Calculated properties

brownmillerite In2Sr2O5 in Ima2 was studied in PBEsol, where its formation energy from the elements equals -2.2 eV per atom.

Within PBEsol, Ru3Mn in Pmmm (remark: doubtful: it includes the strain energy of another functional's geometry) is found to have a formation energy from the elements of 0.1 eV per atom.